{"formula": "H-terminated Si(001)-(2×1) except at the reaction site", "case": "reaction C2H5* → H* + C2H4(g) (β-hydride elimination; the group's β H atom goes to the Si atom that bore the alkyl) at the two atoms of one dimer (Si-C2H5 and Si-H), cell cross-section 2.36 nm² parallel to the surface", "xc": "rev-vdW-DF2//r2SCAN+rVV10", "remark": "not checked against measurements", "forward reaction barrier, Ea,fwd [eV]": 3.33, "reverse activation barrier measured from the adsorbed final state [eV]": 1.94}